Formula  Space group  Functional  Result
KCaTiCl6  C2/c  r2SCAN+U+rVV10  hole effective mass at 4° from the a axis 7.5 mₑ; m_h* (4° from c*) 39 mₑ; effective hole mass parallel to b 46 mₑ
trigonal barium titanium niobium oxide (Ba₈Ti₃Nb₄O₂₄)  P3m1  r2SCAN  effective mass of holes in the a–b plane 2.6 mₑ
triclinic C₁₀H₁₂CdN₄O₄  P1̄  r2SCAN+rVV10  hole effective mass at 9° from the c axis 20 mₑ
trigonal lithium barium calcium arsenide (Li₂BaCaAs₂)  P3̄m1  r2SCAN  effective mass of holes in the a–b plane 0.65 mₑ; hole effective mass along c 0.15 mₑ
monoclinic V₄O₃F₉  C2  r2SCAN+U  m_h* (20° from c*) 27 mₑ; effective hole mass parallel to b 30 mₑ
tetragonal Rb₂(N₃)Br  P4/mbm  r2SCAN+rVV10  effective mass of holes in the a–b plane 1.7 mₑ
KTlPb2Cl8  P2/m  r2SCAN+rVV10  m_h* at 13° from [101] 0.56 mₑ; m_h* at 15° from [101̄] 2.1 mₑ; effective hole mass parallel to b 2.4 mₑ
tetragonal lithium ytterbium vanadium fluoride (Li₂YbVF₈)  I4̄  r2SCAN+U  effective mass of holes in the a–b plane 15 mₑ